DFT results

Task: estimate the r²SCAN+rVV10 result for Al2Mg2Ca3Li2N6 (space group P21/c).
Answer: ΔEf -1.19 eV per atom

Q: What does r2SCAN meta-GGA give for Al7ZnOs5 (space group I4mm)?
A: The ΔEf is -0.45 eV per atom.

Q: What does r2SCAN meta-GGA give for Ir10Co8Mn2B (space group R-3m)?
A: The ΔEf is -0.05 eV per atom.

Task: estimate the GGA-PBEsol result for Fe3Mn2Sb4 (space group P42/m).
Answer: ΔEf 0.04 eV per atom

Q: What does r2SCAN meta-GGA give for LuYAl2O6 (space group Pmn21)?
A: The ΔEf is -3.63 eV per atom.

Task: estimate the r2SCAN meta-GGA result for CuTiSi (space group Pnma) (non-spin-polarized).
Answer: ΔEf -0.57 eV per atom

Q: What does r2SCAN meta-GGA give for NaCu2VO4 (space group C2/c)?
A: The ΔEf is -1.69 eV per atom.

Q: What does r2SCAN meta-GGA give for Au2TbLa3As4 (space group R-3m)?
A: The ΔEf is -1.41 eV per atom.

Q: What does r2SCAN meta-GGA give for SnScNaO4 (space group Pmc21)?
A: The ΔEf is -2.60 eV per atom.

Task: estimate the r²SCAN+rVV10 result for ZrSeS (space group Imma).
Answer: ΔEf -1.67 eV per atom

Task: estimate the r2SCAN meta-GGA result for InCs3O3 (space group C2/m).
Answer: ΔEf -1.52 eV per atom

Task: estimate the r2SCAN meta-GGA result for Zr9GeTe15 (space group P3m1).
Answer: ΔEf -0.98 eV per atom

Q: What does r2SCAN meta-GGA give for Al36Au17Pd (space group P4/mmm)?
A: The ΔEf is -0.49 eV per atom.

Q: What does r2SCAN meta-GGA give for AlMo2C MAX phase (space group P63/mmc)?
A: The ΔEf is -0.17 eV per atom.

Q: What does r²SCANh give for FeMnVSi (space group F-43m)?
A: The ΔEf is -0.20 eV per atom.

Q: What does HSE06 hybrid DFT give for SrSc2O4 (space group Pnma)?
A: The ΔEf is -3.49 eV per atom.